Simulation summary

Lu2CAt2 in #164, 2D form, thickness of 3 layers
functional: r²SCAN+D3(BJ)
theoretical band gap Eg: 0.29 eV

SrSnS2 in #11, (0 1 0) face, 10.4 Å thick layer
functional: HSE06
EA: 3.02 eV